* reaction Ru(Me-amd)2(CO)2(g) + 4 H2O(g) → Ru(s) + 4 HCN(g) + 6 CO(g) + 11 H2(g), Me-amd: N,N'-dimethylacetamidinate: rev-vdW-DF2 (remark: this method missed its lab check, putting depositions too far uphill) E$_{elec}$(products) − E$_{elec}$(reactants) 16.21 eV, reaction Gibbs energy at 200 °C with all gaseous species at partial pressures of 1 bar 3.06 eV, reaction Gibbs energy at 300 °C with all gaseous species at partial pressures of 1 bar 0.91 eV, reaction Gibbs energy at 400 °C with all gaseous species at partial pressures of 1 bar -1.27 eV
* Al$_3$Ta (space group I4/mmm, No. 139), D022 structure, under a constant hydrostatic pressure of 8 GPa, in tension along [001], other stresses relaxed, stress and strain counted from the hydrostatic state: DFT (r2SCAN) (remark: not checked against measurements; approximate; only a few wavevectors were tested) Cauchy stress at the first lattice instability (soft-phonon type) 37.3 GPa, engineering strain at which the crystal first becomes unstable in tension 17.1 %
* rutile O$_2$Sn, chromium incorporated on the tin sublattice (CrSn), in its lowest form at each charge: DFT (r2SCAN) (remark: not checked against measurements) defect relaxation volume for q = 0 -8.0 Å3
* addition of C$_7$H$_6$O$_3$ to [WO$_3$(OH)]⁻ in water to give [WO$_2$(C$_7$H$_4$O$_3$)(OH)(H$_2$O)]⁻, ligand, in any protonation state: salicylate: ωB97M-V/SMD//B3LYP-D4 with 12 explicit outer waters (remark: not checked against measurements, and ωB97M-V/SMD's mean absolute error on binding constants is 2.5 log units) log K at 25 °C 5.6, Δ$_r$G⦵(25 °C) -31.9 kJ/mol